First-principles data

Calculations on CoSb2-type IrN2 with B3LYP+SOC (remark: without LO-TO splitting) yield an ω_max(Γ) of 908 cm⁻¹. Calculations on RbGeSbI6 [P312, #149] with TPSSh yield a calculated band gap of 3.0 eV.